Q: What does DFT-r2SCAN give for V2CrFe (P4/mmm)?
A: The site-projected magnetic moment of V is -1.43 μB, the site-projected magnetic moment of Cr is 1.74 μB and the site-projected magnetic moment of Fe is 2.20 μB.

Task: estimate the DFT-r2SCAN result for Zr4Ru3Rh (Pmmm).
Answer: 11 component of the elastic stiffness tensor in Voigt notation 305 GPa, 12 component of the elastic stiffness tensor in Voigt notation 129 GPa, 13 component of the elastic stiffness tensor in Voigt notation 128 GPa, 22 component of the elastic stiffness tensor in Voigt notation 278 GPa, 23 component of the elastic stiffness tensor in Voigt notation 155 GPa and 33 component of the elastic stiffness tensor in Voigt notation 279 GPa